Calculated properties

| Crystal | Symmetry | Theory | Formation energy [eV/atom] | experiment |
|---|---|---|---|---|
| spinel ZnFe₂O₄ | Fd3̄m, No. 227 | r²SCAN | -1.6 | formation enthalpy = -281.7 kcal/mol (298 K) |